monoclinic CdGeO3 [C2/c], (001) slab, film thickness 10.5 Å / PBEsol+D3(BJ) / computed lowest direct bandgap 1.396 eV
tetragonal Sc4AsTe3 [I4/mmm], (100) slab, film thickness 14.2 Å / r²SCAN / γ_surf 0.41 J/m2